Calculations on a C atom (in C6H10; bonded to 3 H and C; one of 2 alike) of reacted 3-hexyne (turned into C7H13 (with CH3 from the slab, on Si)) on α-cristobalite SiO2(101) with OSiMe3 and OH coverages of 2.4 and 2.4 nm⁻² (adsorption density 0.61 nm⁻²) with r2SCAN ΔSCF on r2SCAN+rVV10 geometries (remark: not checked against measurements; one of several forms of this termination; other products may be lower) yield a core-level C 1s binding-energy shift (relative to C bonded to 3 H and C in gaseous hexyne) of -1.46 eV, an initial-state part of the C 1s shift (relative to C bonded to 3 H and C in gaseous hexyne) of -0.40 eV and a final-state (screening) part of the C 1s shift (relative to C bonded to 3 H and C in gaseous hexyne) of -1.06 eV.